DFT results

Cs$_2$MnO$_4$ (space group Cmc2$_1$, orthorhombic) was studied in r²SCAN+U (remark: the magnetic order is undecided), where its net moment equals 0.14 μB/atom.
HgNi3SbO8 (space group R-3m) was studied in r²SCAN+U (remark: the magnetic order is undecided), where its net moment equals 0.08 μB/atom.
Li2AlNbO5 (space group P4/nmm) was studied in r²SCAN+D4, where its net moment equals 0.00 μB/atom.
Within r²SCAN, Bi$_2$O$_3$ (space group Fd$\bar{3}$m, cubic) is found to have a net moment of 0.00 μB/atom.
Within r²SCAN, CsTbCdTe$_3$ (space group Cmcm, orthorhombic) (remark: 4f moments left out) is found to have a net moment of 0.00 μB/atom.
Within r²SCAN, Ca5Cu2N6 (space group I4/mmm) is found to have a net moment of 0.28 μB/atom.
Within LAK, RbBeP (space group P6$_3$/mmc, hexagonal) is found to have a net moment of 0.00 μB/atom.
Mn$_2$GeO$_4$ (space group I$\bar{4}$2d, tetragonal) was studied in r²SCAN+U, where its net moment equals 0.00 μB/atom.
Rb$_3$V(O$_2$)$_4$ (space group I$\bar{4}$2m, tetragonal) was studied in r²SCAN+U, where its net moment equals 0.00 μB/atom.
U$_2$SbTe (space group P4/mmm, tetragonal) was studied in PBE, where its net moment equals 1.61 μB/atom.
Mg(OH)$_2$ (space group C2, monoclinic) was studied in r²SCAN+rVV10, where its net moment equals 0.00 μB/atom.
Within r²SCAN+D4, HfSeS (space group P3m1) is found to have a net moment of 0.00 μB/atom.